Simulation summary

orthorhombic CsCeSiSe4 (space group P212121)
functional: hybrid DFT (HSE06)
calculated bandgap energy: 3.1 eV

triclinic Cu3AgPO2 (space group P1)
functional: r2SCAN+rVV10
remark: the magnetic order is undecided
maximum local magnetic moment: 0.72 μ_B
net magnetization: 0.03 T
unsigned degree of spin polarisation at EF: 2 %
energetic preference for ferromagnetism over the lowest-lying alternative ordering: 0.0 meV per magnetic atom